DFT results

At the HISS level, ScW5 [C2/m] shows a D(E) averaged from about 0.2 eV below to about 0.2 eV above E_F of 0.530 states/eV per atom. At the PET-OMat-S (machine-learned potential) level, CoFe6Ni7 [P4/mmm] shows a lowest optical phonon frequency at Γ (imaginary shown as negative) of 49.38 cm-1. According to r2SCAN, Hf2O8TiZr [C2/m] (under biaxial strain of +1.5% in the (001) plane) has a harmonic average of the effective mass of holes over crystal directions of 2.114 m_0, a strain energy per atom of 5.240 meV atom⁻¹ and an avg. in-plane stress (+ = tension) of 4.806 GPa. According to HSE06, CdGa4SSb4 [R3m] (ε_[11-20] = +1.6%, uniaxial) has a calculated bandgap of 0.67 eV. According to GW (G0W0 from PBE), Cl8Ge3 [F-43c] has a calculated bandgap of 5.95 eV. According to PET-MAD-S 1.6+D3(BJ) (machine-learned potential), C4H15B11Br6Pb [P-1] has an incompressibility of 11 GPa. At the r2SCAN level, Au3Sb2 [Ibam] shows a D(E) averaged from about 0.2 eV below to about 0.2 eV above E_F of 0.394 states/eV per atom. According to optB86b-vdW, HfV2SnS8 [P2/m] (remark: doubtful: it includes the strain energy of another functional's geometry) has an E_f of -1.00 eV per atom. At the HSE06 level, PbCd3SeTe3 [Pmm2] (-0.5% biaxial strain in the (001) plane) shows a CBM effective mass of 0.27 m_0. At the r2SCAN level, Ge3PbSSe3 [Cm] (ε_[010] = -2.25%, uniaxial) shows a strain energy per atom of 1.953 meV atom⁻¹ and a uniaxial stress (+ tensile, − compressive) of -1.075 GPa. At the HSE06 level, TlCaSbCl6 [P312] (on the lattice of CsCaSbCl6) shows a calculated min. direct gap of 4.190 eV and a harmonic average of the effective mass of holes over crystal directions of 2.408 m_0. According to PBEsol, Hg3STe2 [Imm2] has an incompressibility of 46 GPa. According to sX-LDA, Ag2CoI4 [P-42m] (up-up-down spin configuration) has a calculated bandgap of 3.08 eV. According to HSE06+D3, Se5Ta2 [Pmmn] (under biaxial strain of -2% in the (001) plane) (remark: doubtful) has a harmonic average of the effective mass of holes over crystal directions of 0.614 m_0. At the PBEsol level, C6VZr5 [C2/m] shows a D(E) averaged from about 0.4 eV below to about 0.4 eV above E_F of 0.283 states/eV per atom. According to PBEsol, CuIO6Sr [P-31m] has an energy per atom referenced to the P312 atomic arrangement of 336.3 meV atom⁻¹.